Computed values

PBEsol on HSE06 geometries gives substitutional Mo (Mo_{C}) in cubic diamond (carbon) (charge -1, spin 1/2, about D2d symmetry, nucleus: Mo with 12 C at 1.86 to 2.59 Å, part of the defect and with the most spin) (remark: not checked against measurements) a quadrupole coupling eQVzz/h of ⁹⁵Mo of -4.96 MHz.
DD-PBE0 on HSE06 geometries gives Mo on Al's site in wurtzite AlN (space group P63mc) (charge +2, spin 1/2, about Cs symmetry, nucleus: Mo with 4 N at 1.88 to 1.95 Å, part of the defect and with the most spin) (remark: not checked against measurements) a quadrupole coupling eQVzz/h of ⁹⁵Mo of -6.13 MHz.